Relaxed structures from a DFT study of the reaction O-H* + TaF5 → O-TaF4* + HF (first ligand exchange) on hydroxylated monoclinic HfO2(-111), with 2.3 terminal OH and 2.3 bridging OH per nm²

They can include metastable forms, forms that only their symmetry keeps from distorting, and reference structures, such as a clean host or a free molecule. Many lattices were held, and may come from another functional. Learned potentials proposed many of the starting structures, and made any amorphous part.

A slab (5 F, 12 H, 36 Hf, 78 O and 1 Ta atoms), relaxed in r2SCAN+rVV10 with the first 45 atoms held:
132
Lattice="11.8704 0 0 -4.9449 11.0328 0 0 0 25" pbc="T T F"
H 5.751 0.775 6.004
H 0.148 4.439 6
H 6.411 8.122 6.001
O 6.536 0.742 6.556
O 0.933 4.409 6.553
O 7.196 8.091 6.554
H 7.313 2.317 6.789
H 1.708 5.995 6.787
H -3.897 9.674 6.787
O 7.827 3.063 7.194
O 2.221 6.74 7.193
O -3.384 10.418 7.194
O 10.59 0.437 7.717
O 4.985 4.115 7.717
O -0.62 7.793 7.717
O 4.18 0.523 7.891
O -1.425 4.201 7.891
O 4.84 7.878 7.891
O 1.743 1.992 8.309
Hf 9.5 2.307 8.263
O 8.008 5.67 8.308
Hf 3.895 5.984 8.263
O 2.403 9.348 8.307
Hf -1.71 9.662 8.263
Hf 6.26 0.164 8.485
O 8.253 0.694 8.528
Hf 3.756 2.563 8.468
Hf 0.655 3.841 8.484
O 2.648 4.372 8.528
Hf -1.849 6.241 8.467
Hf 6.92 7.519 8.484
O -2.957 8.05 8.527
Hf 4.416 9.918 8.467
Hf 0.508 0.409 8.787
Hf 6.774 4.087 8.787
Hf 1.168 7.764 8.787
O 5.817 2.116 9.188
O 0.213 5.793 9.187
O 6.478 9.47 9.187
O -0.556 2.245 9.378
O 5.71 5.923 9.378
O 0.104 9.6 9.378
O 8.502 3.201 9.728
O 2.897 6.879 9.728
O -2.708 10.556 9.728
O 3.692 2.77 10.441
O -1.899 6.447 10.434
O 4.357 10.113 10.432
O 6.607 0.14 10.786
O 1.019 3.823 10.795
O 7.264 7.51 10.776
O 0.216 0.305 10.94
O 6.469 3.978 10.937
O 0.87 7.647 10.94
Hf 5.478 1.984 11.306
Hf -0.108 5.652 11.297
Hf 6.15 9.334 11.291
Hf -0.26 2.284 11.543
Hf 5.994 5.958 11.545
Hf 0.39 9.628 11.539
O 4.222 0.405 11.621
O -1.374 4.09 11.617
O 4.875 7.776 11.641
O 9.628 1.687 11.662
Hf 8.511 3.492 11.739
O 4.016 5.356 11.671
O -1.589 9.035 11.659
Hf 2.902 7.154 11.754
Hf -2.701 10.842 11.758
Hf 8.358 0.13 11.968
Hf 2.775 3.788 12.022
Hf -2.854 7.479 11.974
O 8.051 5.48 12.316
O 1.776 1.797 12.387
O 2.432 9.131 12.369
O 7.235 1.961 12.485
O 1.632 5.617 12.521
O -3.982 9.296 12.504
O -1.061 6.686 12.845
O 5.221 10.39 12.829
O 4.545 2.984 12.863
O 5.99 6.22 13.549
O -0.28 2.536 13.58
O 0.354 9.853 13.571
O 8.794 3.52 13.899
O -2.429 10.828 13.916
O 8.018 0.019 14.038
O 3.193 7.138 13.981
O -3.183 7.344 14.081
O 2.482 3.681 14.162
Hf 7.742 5.358 14.438
Hf 1.453 1.66 14.516
Hf 2.105 9.047 14.5
O 5.589 1.346 14.714
O 0.003 5.075 14.734
O 6.269 8.801 14.742
Hf 7.583 1.925 14.8
Hf -1.126 6.892 14.808
Hf -3.623 9.266 14.844
Hf 5.145 10.64 14.783
Hf 4.482 3.091 14.891
Hf 1.942 5.605 14.862
O 0.25 0.098 15.036
Hf -1.274 3.476 15.033
O 6.517 3.76 15.021
Hf 5.004 7.295 15.006
O 0.888 7.449 15.006
Hf -0.618 10.783 15.046
O 9.658 1.601 15.397
O -1.569 8.906 15.45
O -2.33 5.33 15.526
O 3.915 9.13 15.459
O 3.23 1.554 15.565
O 4.265 5.172 15.564
O 6.651 6.257 15.954
O 0.409 2.72 16.093
O 1.077 10.055 16.08
H 0.927 3.43 16.544
H 1.596 10.815 16.484
O 7.296 1.25 16.684
O 1.736 5.063 16.771
O 7.961 8.672 16.82
F 4.58 7.08 17.029
F 4.861 3.328 17.053
Ta 5.562 5.211 17.155
H 7.996 1.302 17.34
H -3.087 8.743 17.319
H 2.357 5.146 17.501
H 7.205 7.616 17.656
F 7.085 4.324 17.779
F 6.786 6.959 18.298
F 4.631 5.326 18.771

A slab (5 F, 12 H, 36 Hf, 78 O and 1 Ta atoms), relaxed in r2SCAN+rVV10 with the first 45 atoms held:
132
Lattice="11.8704 0 0 -4.9449 11.0328 0 0 0 25" pbc="T T F"
H 5.751 0.775 6.004
H 0.148 4.439 6
H 6.411 8.122 6.001
O 6.536 0.742 6.556
O 0.933 4.409 6.553
O 7.196 8.091 6.554
H 7.313 2.317 6.789
H 1.708 5.995 6.787
H -3.897 9.674 6.787
O 7.827 3.063 7.194
O 2.221 6.74 7.193
O -3.384 10.418 7.194
O 10.59 0.437 7.717
O 4.985 4.115 7.717
O -0.62 7.793 7.717
O 4.18 0.523 7.891
O -1.425 4.201 7.891
O 4.84 7.878 7.891
O 1.743 1.992 8.309
Hf 9.5 2.307 8.263
O 8.008 5.67 8.308
Hf 3.895 5.984 8.263
O 2.403 9.348 8.307
Hf -1.71 9.662 8.263
Hf 6.26 0.164 8.485
O 8.253 0.694 8.528
Hf 3.756 2.563 8.468
Hf 0.655 3.841 8.484
O 2.648 4.372 8.528
Hf -1.849 6.241 8.467
Hf 6.92 7.519 8.484
O -2.957 8.05 8.527
Hf 4.416 9.918 8.467
Hf 0.508 0.409 8.787
Hf 6.774 4.087 8.787
Hf 1.168 7.764 8.787
O 5.817 2.116 9.188
O 0.213 5.793 9.187
O 6.478 9.47 9.187
O -0.556 2.245 9.378
O 5.71 5.923 9.378
O 0.104 9.6 9.378
O 8.502 3.201 9.728
O 2.897 6.879 9.728
O -2.708 10.556 9.728
O 3.691 2.774 10.436
O -1.903 6.436 10.433
O 4.36 10.112 10.435
O 6.608 0.137 10.79
O 1.016 3.825 10.788
O 7.267 7.519 10.788
O 0.216 0.299 10.942
O 6.469 3.983 10.939
O 0.866 7.648 10.938
Hf 5.481 1.992 11.306
Hf -0.1 5.647 11.294
Hf 6.141 9.335 11.29
Hf -0.264 2.286 11.542
Hf 0.387 9.626 11.54
O 4.222 0.405 11.6
O -1.375 4.091 11.614
Hf 5.995 5.962 11.57
O 4.875 7.776 11.634
O 9.629 1.684 11.666
Hf 8.51 3.497 11.746
O 4.025 5.362 11.688
O -1.603 9.035 11.661
Hf -2.692 10.862 11.741
Hf 2.902 7.156 11.759
Hf 8.357 0.128 11.971
Hf 2.776 3.791 12.016
Hf -2.848 7.458 11.966
O 8.039 5.478 12.335
O 1.77 1.808 12.372
O 2.426 9.131 12.368
O 7.242 1.96 12.48
O 1.635 5.62 12.51
O -3.985 9.301 12.536
O 4.531 2.977 12.846
O -1.059 6.685 12.836
O 5.225 10.374 12.843
O -0.286 2.535 13.578
O 6.004 6.263 13.585
O 0.338 9.841 13.571
O 8.809 3.531 13.907
O -2.415 10.856 13.875
O 8.015 0.014 14.035
O 3.187 7.153 13.988
O 2.472 3.682 14.149
O -3.183 7.337 14.073
Hf 1.452 1.68 14.513
Hf 7.713 5.356 14.481
Hf 2.098 9.046 14.502
O 5.581 1.346 14.691
O -0.008 5.078 14.714
Hf -3.609 9.298 14.691
Hf 7.578 1.925 14.785
Hf -1.123 6.887 14.797
O 6.282 8.795 14.83
Hf 5.142 10.633 14.798
Hf 4.476 3.117 14.888
O 6.504 3.749 14.899
Hf 1.949 5.602 14.875
O 0.27 0.089 15.035
Hf -1.275 3.481 15.036
O 0.876 7.45 15.021
Hf -0.616 10.804 15.045
Hf 4.979 7.275 15.073
O 9.661 1.593 15.389
O -1.63 8.93 15.442
O 3.222 1.554 15.55
O -2.336 5.35 15.549
O 3.904 9.133 15.468
O 4.24 5.195 15.557
O 0.412 2.725 16.086
O 6.635 6.251 16.083
O 1.06 10.059 16.079
H 0.929 3.453 16.524
H 1.585 10.819 16.482
O 7.284 1.238 16.662
O 1.707 5.017 16.75
H 7.426 7.653 16.757
O 7.962 8.493 16.781
F 4.875 3.236 16.979
F 4.55 7.11 17.078
H 7.95 1.332 17.347
Ta 5.473 5.169 17.321
H -3.116 8.321 17.305
H 2.389 5.026 17.442
F 7.023 4.14 17.654
F 3.902 5.01 18.397
F 6.12 6.161 18.778

A slab (5 F, 12 H, 36 Hf, 78 O and 1 Ta atoms), relaxed in r2SCAN+rVV10 with the first 45 atoms held:
132
Lattice="11.8704 0 0 -4.9449 11.0328 0 0 0 25" pbc="T T F"
H 5.751 0.775 6.004
H 0.148 4.439 6
H 6.411 8.122 6.001
O 6.536 0.742 6.556
O 0.933 4.409 6.553
O 7.196 8.091 6.554
H 7.313 2.317 6.789
H 1.708 5.995 6.787
H -3.897 9.674 6.787
O 7.827 3.063 7.194
O 2.221 6.74 7.193
O -3.384 10.418 7.194
O 10.59 0.437 7.717
O 4.985 4.115 7.717
O -0.62 7.793 7.717
O 4.18 0.523 7.891
O -1.425 4.201 7.891
O 4.84 7.878 7.891
O 1.743 1.992 8.309
Hf 9.5 2.307 8.263
O 8.008 5.67 8.308
Hf 3.895 5.984 8.263
O 2.403 9.348 8.307
Hf -1.71 9.662 8.263
Hf 6.26 0.164 8.485
O 8.253 0.694 8.528
Hf 3.756 2.563 8.468
Hf 0.655 3.841 8.484
O 2.648 4.372 8.528
Hf -1.849 6.241 8.467
Hf 6.92 7.519 8.484
O -2.957 8.05 8.527
Hf 4.416 9.918 8.467
Hf 0.508 0.409 8.787
Hf 6.774 4.087 8.787
Hf 1.168 7.764 8.787
O 5.817 2.116 9.188
O 0.213 5.793 9.187
O 6.478 9.47 9.187
O -0.556 2.245 9.378
O 5.71 5.923 9.378
O 0.104 9.6 9.378
O 8.502 3.201 9.728
O 2.897 6.879 9.728
O -2.708 10.556 9.728
O 3.705 2.795 10.43
O -1.909 6.453 10.431
O 4.367 10.113 10.44
O 6.619 0.131 10.798
O 1.018 3.841 10.777
O 7.271 7.519 10.803
O 0.21 0.298 10.947
O 6.471 3.986 10.941
O 0.865 7.656 10.945
Hf 5.488 1.984 11.299
Hf -0.106 5.652 11.277
Hf 6.153 9.337 11.292
O 4.218 0.411 11.545
Hf -0.264 2.296 11.528
O -1.386 4.085 11.572
Hf 5.995 5.969 11.584
O 4.883 7.771 11.63
Hf 0.377 9.638 11.584
O 9.635 1.662 11.688
Hf 8.51 3.474 11.738
O 4.036 5.373 11.704
O -1.605 9.037 11.677
Hf -2.689 10.873 11.731
Hf 2.902 7.169 11.763
Hf 8.352 0.11 11.985
Hf 2.782 3.807 11.996
Hf -2.852 7.472 11.991
O 1.774 1.841 12.327
O 8.034 5.46 12.333
O 2.424 9.129 12.389
O 7.234 1.95 12.49
O 1.633 5.636 12.502
O -3.978 9.312 12.559
O 4.545 2.97 12.841
O -1.09 6.642 12.818
O 5.208 10.289 12.873
O -0.269 2.596 13.55
O 6.027 6.299 13.639
O 0.356 9.933 13.602
O -2.357 10.924 13.813
O 8.821 3.509 13.891
O 3.228 7.139 14.002
O 8.028 0.022 14.053
O 2.514 3.735 14.122
O -3.237 7.308 14.106
Hf 1.479 1.718 14.446
Hf 7.769 5.322 14.43
Hf 2.056 9.074 14.513
O 0.01 5.045 14.712
Hf -3.516 9.387 14.721
O 0.242 0.155 14.814
O 5.566 1.347 14.787
Hf 7.56 1.905 14.814
Hf 1.936 5.621 14.843
Hf -1.128 6.836 14.769
Hf 5.163 10.647 14.81
Hf 4.51 3.117 14.867
O 6.532 3.758 14.941
Hf -1.265 3.456 15.039
O 0.885 7.438 14.975
Hf 5.001 7.328 15.107
O -1.511 8.788 15.131
O 6.403 8.83 15.164
Hf -0.732 10.796 15.189
O 9.672 1.586 15.409
O 3.918 9.124 15.444
O 3.213 1.655 15.514
O 4.359 5.229 15.625
O -2.345 5.296 15.562
O 0.428 2.693 16.081
O 1.036 10.041 16.119
O 6.717 6.229 16.187
O -2.613 10.362 16.432
H 0.949 3.418 16.508
H 1.56 10.791 16.526
O 7.319 1.233 16.702
O 1.739 5.029 16.725
H 7.246 6.743 16.814
H 1.906 0.076 16.87
F 4.701 3.235 17.041
F 4.527 7.102 17.109
H 8.032 1.29 17.343
Ta 5.301 5.122 17.416
H 2.323 5.068 17.492
F 6.839 4.093 17.752
F 3.831 5.003 18.583
F 6.093 6.208 18.751

A slab (5 F, 12 H, 36 Hf, 78 O and 1 Ta atoms), relaxed in r2SCAN+rVV10 with the first 45 atoms held:
132
Lattice="11.8704 0 0 -4.9449 11.0328 0 0 0 25" pbc="T T F"
H 5.751 0.775 6.004
H 0.148 4.439 6
H 6.411 8.122 6.001
O 6.536 0.742 6.556
O 0.933 4.409 6.553
O 7.196 8.091 6.554
H 7.313 2.317 6.789
H 1.708 5.995 6.787
H -3.897 9.674 6.787
O 7.827 3.063 7.194
O 2.221 6.74 7.193
O -3.384 10.418 7.194
O 10.59 0.437 7.717
O 4.985 4.115 7.717
O -0.62 7.793 7.717
O 4.18 0.523 7.891
O -1.425 4.201 7.891
O 4.84 7.878 7.891
O 1.743 1.992 8.309
Hf 9.5 2.307 8.263
O 8.008 5.67 8.308
Hf 3.895 5.984 8.263
O 2.403 9.348 8.307
Hf -1.71 9.662 8.263
Hf 6.26 0.164 8.485
O 8.253 0.694 8.528
Hf 3.756 2.563 8.468
Hf 0.655 3.841 8.484
O 2.648 4.372 8.528
Hf -1.849 6.241 8.467
Hf 6.92 7.519 8.484
O -2.957 8.05 8.527
Hf 4.416 9.918 8.467
Hf 0.508 0.409 8.787
Hf 6.774 4.087 8.787
Hf 1.168 7.764 8.787
O 5.817 2.116 9.188
O 0.213 5.793 9.187
O 6.478 9.47 9.187
O -0.556 2.245 9.378
O 5.71 5.923 9.378
O 0.104 9.6 9.378
O 8.502 3.201 9.728
O 2.897 6.879 9.728
O -2.708 10.556 9.728
O 3.691 2.774 10.436
O -1.903 6.437 10.433
O 4.36 10.112 10.435
O 6.608 0.137 10.79
O 1.016 3.825 10.788
O 7.267 7.518 10.787
O 0.215 0.299 10.942
O 6.47 3.983 10.94
O 0.866 7.648 10.938
Hf 5.481 1.991 11.306
Hf -0.1 5.647 11.293
Hf 6.141 9.335 11.289
Hf -0.264 2.286 11.542
Hf 0.387 9.626 11.54
O 4.222 0.405 11.601
O -1.375 4.091 11.613
Hf 5.995 5.962 11.57
O 4.875 7.775 11.634
O 9.629 1.684 11.666
Hf 8.51 3.497 11.746
O 4.025 5.362 11.689
O -1.603 9.035 11.661
Hf -2.692 10.862 11.741
Hf 2.902 7.157 11.759
Hf 8.357 0.128 11.971
Hf 2.775 3.791 12.016
Hf -2.848 7.457 11.966
O 8.039 5.478 12.335
O 1.769 1.807 12.372
O 2.426 9.132 12.368
O 7.241 1.96 12.48
O 1.635 5.62 12.511
O -3.985 9.3 12.536
O 4.531 2.977 12.847
O -1.058 6.685 12.837
O 5.225 10.373 12.843
O -0.286 2.537 13.578
O 6.005 6.263 13.586
O 0.338 9.84 13.572
O 8.809 3.531 13.907
O -2.414 10.854 13.875
O 8.015 0.014 14.035
O 3.188 7.153 13.987
O 2.471 3.681 14.149
O -3.182 7.337 14.074
Hf 1.452 1.681 14.513
Hf 7.714 5.356 14.481
Hf 2.098 9.045 14.502
O 5.581 1.345 14.691
O -0.008 5.078 14.715
Hf -3.61 9.297 14.691
Hf 7.578 1.925 14.785
Hf -1.122 6.886 14.797
O 6.282 8.795 14.831
Hf 5.142 10.634 14.797
Hf 4.476 3.116 14.888
O 6.504 3.749 14.901
Hf 1.951 5.601 14.875
O 0.27 0.089 15.034
Hf -1.274 3.481 15.037
O 0.878 7.45 15.021
Hf -0.616 10.803 15.045
Hf 4.979 7.275 15.073
O 9.661 1.593 15.389
O -1.63 8.929 15.445
O 3.221 1.553 15.55
O -2.336 5.35 15.55
O 3.904 9.133 15.468
O 4.238 5.194 15.554
O 0.411 2.725 16.086
O 6.635 6.25 16.084
O 1.061 10.06 16.078
H 0.929 3.455 16.523
H 1.586 10.819 16.482
O 7.284 1.239 16.662
O 1.706 5.014 16.751
H 7.43 7.656 16.761
O 7.965 8.496 16.779
F 4.878 3.235 16.978
F 4.552 7.111 17.078
H 7.95 1.333 17.347
Ta 5.475 5.168 17.321
H -3.106 8.325 17.292
H 2.39 5.024 17.441
F 7.024 4.14 17.657
F 3.902 5.01 18.394
F 6.119 6.158 18.781

A slab (5 F, 12 H, 36 Hf, 78 O and 1 Ta atoms), relaxed in r2SCAN+rVV10 with the first 45 atoms held:
132
Lattice="11.8704 0 0 -4.9449 11.0328 0 0 0 25" pbc="T T F"
H 5.751 0.775 6.004
H 0.148 4.439 6
H 6.411 8.122 6.001
O 6.536 0.742 6.556
O 0.933 4.409 6.553
O 7.196 8.091 6.554
H 7.313 2.317 6.789
H 1.708 5.995 6.787
H -3.897 9.674 6.787
O 7.827 3.063 7.194
O 2.221 6.74 7.193
O -3.384 10.418 7.194
O 10.59 0.437 7.717
O 4.985 4.115 7.717
O -0.62 7.793 7.717
O 4.18 0.523 7.891
O -1.425 4.201 7.891
O 4.84 7.878 7.891
O 1.743 1.992 8.309
Hf 9.5 2.307 8.263
O 8.008 5.67 8.308
Hf 3.895 5.984 8.263
O 2.403 9.348 8.307
Hf -1.71 9.662 8.263
Hf 6.26 0.164 8.485
O 8.253 0.694 8.528
Hf 3.756 2.563 8.468
Hf 0.655 3.841 8.484
O 2.648 4.372 8.528
Hf -1.849 6.241 8.467
Hf 6.92 7.519 8.484
O -2.957 8.05 8.527
Hf 4.416 9.918 8.467
Hf 0.508 0.409 8.787
Hf 6.774 4.087 8.787
Hf 1.168 7.764 8.787
O 5.817 2.115 9.188
O 0.213 5.793 9.187
O 6.478 9.47 9.187
O -0.555 2.245 9.378
O 5.71 5.923 9.378
O 0.105 9.6 9.378
O 8.502 3.201 9.729
O 2.897 6.879 9.728
O -2.708 10.556 9.728
O 3.713 2.792 10.437
O -1.894 6.48 10.426
O 4.369 10.144 10.429
O 6.617 0.17 10.8
O 1.019 3.817 10.794
O 7.29 7.531 10.785
O 6.467 3.977 10.946
O 0.856 7.665 10.945
O 0.21 0.302 10.954
Hf 5.496 1.99 11.287
Hf -0.107 5.654 11.288
Hf 6.158 9.332 11.269
O 4.216 0.416 11.549
O -1.39 4.08 11.507
Hf 5.994 5.982 11.538
O 4.873 7.764 11.522
Hf -0.28 2.295 11.59
Hf 0.389 9.655 11.588
O 9.625 1.669 11.712
Hf 8.522 3.51 11.73
O 4.041 5.353 11.734
Hf 2.9 7.175 11.749
O -1.572 9.044 11.752
Hf -2.685 10.869 11.754
Hf 8.355 0.11 11.989
Hf 2.748 3.802 11.996
Hf -2.825 7.463 11.988
O 8.026 5.502 12.309
O 2.411 9.159 12.329
O 1.77 1.802 12.363
O 1.632 5.633 12.484
O -3.976 9.327 12.534
O 7.238 1.963 12.55
O -1.107 6.551 12.844
O 5.159 10.23 12.836
O 4.518 2.902 12.865
O -0.261 2.67 13.609
O 6.052 6.412 13.561
O 0.41 10.069 13.629
O 8.897 3.572 13.809
O 3.26 7.223 13.893
O -2.312 10.905 13.962
O 2.424 3.717 14.094
O -3.13 7.402 14.103
O 3.06 11.02 14.084
Hf 7.77 5.402 14.428
Hf 1.464 1.742 14.477
Hf 2.149 9.052 14.461
O 0.222 0.129 14.744
Hf 7.711 2.036 14.72
O 6.522 3.835 14.707
O 0.872 7.477 14.669
Hf -3.615 9.375 14.698
Hf 4.521 3.287 14.8
Hf 2.012 5.675 14.807
Hf -1.07 6.807 14.846
Hf 5.147 10.527 14.772
O 0.031 5.045 14.992
O 6.353 8.769 15.032
Hf 5.014 7.147 15.086
O 9.725 1.442 15.167
O 5.755 1.509 15.171
Hf -1.373 3.459 15.189
Hf -0.528 11.008 15.189
O 4.128 5.243 15.323
O 3.279 1.771 15.503
O -2.374 5.346 15.51
O -1.59 8.869 15.56
O 3.933 8.983 15.551
O 6.701 6.256 16.105
O 1.135 9.944 16.073
O 0.37 2.573 16.154
O 8.584 3.039 16.423
H 0.877 3.116 16.77
O 2.072 5.984 16.762
H 7.255 6.706 16.761
O -3.457 9.717 16.789
H 8.151 3.787 16.853
F -0.747 7.063 17.006
H 1.179 9.697 17.005
H 1.307 6.351 17.221
F -1.111 10.73 17.183
H -4.085 10.072 17.424
Ta -1.746 8.774 17.561
F -3.017 7.374 17.807
F -0.085 8.864 18.472
F -2.479 9.518 19.128

A slab (5 F, 12 H, 36 Hf, 78 O and 1 Ta atoms), relaxed in r2SCAN+rVV10 with the first 45 atoms held:
132
Lattice="11.8704 0 0 -4.9449 11.0328 0 0 0 25" pbc="T T F"
H 5.751 0.775 6.004
H 0.148 4.439 6
H 6.411 8.122 6.001
O 6.536 0.742 6.556
O 0.933 4.409 6.553
O 7.196 8.091 6.554
H 7.313 2.317 6.789
H 1.708 5.995 6.787
H -3.897 9.674 6.787
O 7.827 3.063 7.194
O 2.221 6.74 7.193
O -3.384 10.418 7.194
O 10.59 0.437 7.717
O 4.985 4.115 7.717
O -0.62 7.793 7.717
O 4.18 0.523 7.891
O -1.425 4.201 7.891
O 4.84 7.878 7.891
O 1.743 1.992 8.309
Hf 9.5 2.307 8.263
O 8.008 5.67 8.308
Hf 3.895 5.984 8.263
O 2.403 9.348 8.307
Hf -1.71 9.662 8.263
Hf 6.26 0.164 8.485
O 8.253 0.694 8.528
Hf 3.756 2.563 8.468
Hf 0.655 3.841 8.484
O 2.648 4.372 8.528
Hf -1.849 6.241 8.467
Hf 6.92 7.519 8.484
O -2.957 8.05 8.527
Hf 4.416 9.918 8.467
Hf 0.508 0.409 8.787
Hf 6.774 4.087 8.787
Hf 1.168 7.764 8.787
O 5.817 2.115 9.188
O 0.213 5.793 9.187
O 6.478 9.47 9.187
O -0.555 2.245 9.378
O 5.71 5.923 9.378
O 0.105 9.6 9.378
O 8.502 3.201 9.729
O 2.897 6.879 9.728
O -2.708 10.556 9.728
O 3.712 2.776 10.435
O -1.898 6.475 10.429
O 4.363 10.135 10.431
O 6.616 0.161 10.805
O 1.013 3.821 10.789
O 7.288 7.531 10.785
O 6.469 3.976 10.945
O 0.86 7.664 10.943
O 0.206 0.299 10.952
Hf 5.498 1.985 11.29
Hf -0.112 5.659 11.293
Hf 6.156 9.332 11.269
O -1.391 4.087 11.528
Hf 5.998 5.978 11.531
O 4.875 7.762 11.54
O 4.221 0.416 11.575
Hf -0.283 2.291 11.585
Hf 0.384 9.648 11.591
O 9.617 1.665 11.701
Hf 8.522 3.506 11.731
O 4.04 5.35 11.717
O -1.582 9.052 11.726
Hf 2.902 7.169 11.752
Hf -2.689 10.872 11.756
Hf 8.353 0.104 11.996
Hf 2.75 3.797 11.974
Hf -2.823 7.47 11.993
O 8.031 5.502 12.312
O 2.405 9.146 12.347
O 1.766 1.802 12.359
O 1.629 5.632 12.49
O -3.979 9.327 12.536
O 7.235 1.956 12.553
O -1.074 6.626 12.845
O 5.159 10.236 12.838
O 4.531 2.918 12.861
O -0.285 2.629 13.596
O 6.038 6.373 13.557
O 0.383 9.999 13.644
O 8.875 3.564 13.813
O 3.235 7.193 13.902
O -2.327 10.9 13.961
O 2.438 3.709 14.053
O -3.138 7.394 14.108
O 3.048 11.007 14.092
Hf 7.768 5.393 14.433
Hf 1.437 1.745 14.488
Hf 2.132 9.03 14.482
Hf 7.698 2.029 14.725
O 6.506 3.836 14.736
Hf -3.618 9.376 14.701
O 0.211 0.128 14.775
Hf 4.509 3.29 14.799
O -0.022 5.026 14.827
Hf 1.971 5.599 14.807
Hf 5.136 10.52 14.776
Hf -1.078 6.794 14.866
O 0.915 7.43 14.895
O 6.343 8.763 15.008
O 5.734 1.506 15.137
Hf 5.014 7.145 15.062
O 9.714 1.432 15.168
Hf -1.377 3.44 15.187
Hf -0.545 11 15.189
O 4.088 5.272 15.412
O 3.274 1.776 15.488
O -2.38 5.339 15.519
O -1.601 8.874 15.56
O 3.923 8.962 15.56
O 0.393 2.665 16.125
O 6.691 6.263 16.102
O 1.144 9.981 16.08
O 8.57 3.027 16.424
H 0.911 3.409 16.534
O 1.753 4.967 16.719
H 7.246 6.721 16.753
O -3.472 9.735 16.785
H 8.142 3.774 16.858
F -0.859 7.04 17.027
H 1.123 9.671 16.996
F -1.13 10.732 17.173
H 2.534 4.937 17.279
H -4.087 10.124 17.413
Ta -1.779 8.767 17.563
F -3.104 7.413 17.825
F -0.097 8.863 18.433
F -2.478 9.532 19.135

A slab (5 F, 12 H, 36 Hf, 78 O and 1 Ta atoms), relaxed in r2SCAN+rVV10 with the first 45 atoms held:
132
Lattice="11.8704 0 0 -4.9449 11.0328 0 0 0 25" pbc="T T F"
H 5.751 0.775 6.004
H 0.148 4.439 6
H 6.411 8.122 6.001
O 6.536 0.742 6.556
O 0.933 4.409 6.553
O 7.196 8.091 6.554
H 7.313 2.317 6.789
H 1.708 5.995 6.787
H -3.897 9.674 6.787
O 7.827 3.063 7.194
O 2.221 6.74 7.193
O -3.384 10.418 7.194
O 10.59 0.437 7.717
O 4.985 4.115 7.717
O -0.62 7.793 7.717
O 4.18 0.523 7.891
O -1.425 4.201 7.891
O 4.84 7.878 7.891
O 1.743 1.992 8.309
Hf 9.5 2.307 8.263
O 8.008 5.67 8.308
Hf 3.895 5.984 8.263
O 2.403 9.348 8.307
Hf -1.71 9.662 8.263
Hf 6.26 0.164 8.485
O 8.253 0.694 8.528
Hf 3.756 2.563 8.468
Hf 0.655 3.841 8.484
O 2.648 4.372 8.528
Hf -1.849 6.241 8.467
Hf 6.92 7.519 8.484
O -2.957 8.05 8.527
Hf 4.416 9.918 8.467
Hf 0.508 0.409 8.787
Hf 6.774 4.087 8.787
Hf 1.168 7.764 8.787
O 5.817 2.115 9.188
O 0.213 5.793 9.187
O 6.478 9.47 9.187
O -0.555 2.245 9.378
O 5.71 5.923 9.378
O 0.105 9.6 9.378
O 8.502 3.201 9.729
O 2.897 6.879 9.728
O -2.708 10.556 9.728
O 3.702 2.778 10.431
O -1.907 6.456 10.435
O 4.369 10.133 10.431
O 6.605 0.146 10.786
O 1.011 3.824 10.78
O 7.289 7.517 10.799
O 0.212 0.293 10.946
O 6.475 3.986 10.938
O 0.859 7.662 10.943
Hf 5.492 1.984 11.288
Hf -0.115 5.658 11.296
Hf 6.153 9.332 11.284
Hf -0.264 2.282 11.536
Hf 6 5.972 11.544
O 4.22 0.414 11.601
O -1.385 4.08 11.574
O 4.881 7.77 11.563
Hf 0.383 9.639 11.586
O 9.636 1.668 11.694
Hf 8.514 3.487 11.748
O 4.034 5.373 11.696
Hf 2.901 7.182 11.749
O -1.595 9.033 11.702
Hf -2.685 10.852 11.747
Hf 8.353 0.117 11.973
Hf 2.756 3.816 11.977
Hf -2.827 7.448 12.012
O 1.788 1.794 12.343
O 2.416 9.167 12.341
O 8.034 5.47 12.361
O 7.232 1.946 12.486
O 1.636 5.638 12.48
O -3.979 9.314 12.545
O 4.542 3.007 12.829
O -1.082 6.61 12.855
O 5.18 10.282 12.85
O -0.247 2.602 13.554
O 6.041 6.346 13.577
O 0.337 9.902 13.625
O 8.822 3.489 13.889
O 3.242 7.224 13.902
O -2.346 10.882 13.956
O 8.039 0.005 14.069
O 2.42 3.698 14.071
O -3.139 7.366 14.141
Hf 1.498 1.715 14.467
Hf 7.747 5.351 14.487
Hf 2.118 9.047 14.474
Hf -3.639 9.359 14.711
O 0.205 0.153 14.787
O 5.607 1.427 14.761
Hf 7.606 1.935 14.802
Hf 4.498 3.265 14.786
O 0.022 5.039 14.818
Hf 2.023 5.648 14.808
O 0.895 7.453 14.832
Hf 5.13 10.586 14.799
O 6.523 3.783 14.922
Hf -1.084 6.788 14.88
Hf -1.261 3.446 15.033
O 6.314 8.802 14.979
Hf 5.01 7.162 15.067
Hf -0.568 10.952 15.164
O 4.109 5.258 15.32
O 9.684 1.562 15.408
O 3.266 1.759 15.525
O 9.505 5.239 15.538
O 3.928 9.017 15.542
O -1.601 8.849 15.569
O 0.432 2.659 16.105
O 6.69 6.314 16.098
O 1.168 10.051 16.051
H 0.959 3.317 16.59
H 1.651 10.718 16.588
O 7.33 1.425 16.736
O 1.892 5.498 16.78
H 7.229 6.692 16.811
O -3.482 9.729 16.772
F -0.791 7.027 17.014
F -1.111 10.694 17.192
H 8.087 1.44 17.328
H 1.139 5.861 17.26
H -4.08 10.135 17.406
Ta -1.774 8.771 17.589
F -3.067 7.378 17.781
F -0.227 8.763 18.632
F -2.596 9.534 19.104
